| Compound | Space group | Theory | Remark | Enthalpy of formation [eV/atom] |
|---|---|---|---|---|
| TaTi5N6 | No. 164 | LDA | doubtful: it includes the strain energy of another functional's geometry | -2.04 |
| AuAgSn | F-43m | HSE06 | - | -0.05 |
| NiPdIrTa | No. 119 | PBEsol | - | -0.45 |
| InCd2Pt | No. 123 | r2SCAN | - | -0.19 |
| In4BAs5 | No. 160 | PET-OMat-S (machine-learned potential) | - | 0.03 |
| CuAgIn2Se2Te2 | P1 | PET-OMat-S (machine-learned potential) | - | -0.35 |
| ZrY2N3 | No. 139 | r2SCAN | - | -1.96 |
| AuAlSrS3 | No. 63 | vdW-DF | doubtful: it includes the strain energy of another functional's geometry | -1.17 |
| NbTlO4 | No. 13 | r2SCAN+D3(BJ) | - | -2.06 |
| FeCoS2 | P-4m2 | rev-vdW-DF2 | - | -0.61 |
| Al2PtRu | No. 123 | r2SCAN | - | -1.01 |
| Nb2O2IBr3 | No. 1 | r2SCAN+D3(BJ)-ATM | - | -1.84 |
| Al2In2AsSb3 | No. 115 | r2SCAN | - | -0.28 |
| RuNbTa2 | No. 225 | LDA | - | -0.25 |
| LaAgW2O8 (silver lanthanum tungstate) | No. 82 | r2SCAN | - | -2.47 |
| HfIr7 | Fm-3m | r2SCAN | - | -0.40 |